DFT results

compound & symmetry & theory & theoretical density [g/cm^3] & decomposition energy (negative if stable) [meV atom⁻¹] & cohesion energy [eV atom⁻¹] & total DOS at the Fermi energy [per eV per atom] \\
\hline
tetragonal LiTiCu₂ & P4/nmm, No. 129 & r2SCAN meta-GGA & 5.53 & 55 & 3.55 & 0.42 \\